rev-vdW-DF2 gives dissociation of adsorbed Al(CH₃)₂Br into Al(CH₃)₂* and Br* on Al-terminated ZrAl₃(110) (D0₂₃ structure) a TS Al···Br distance (bond cleavage) of 2.99 Å, a magnitude of the imaginary frequency at the transition state in the rigid-slab approximation of 33 cm⁻¹, a transition-state net Bader charge of the adsorbate of -1.14 e and an E_ZPE(TS) − E_ZPE(IS) of 0.00 eV.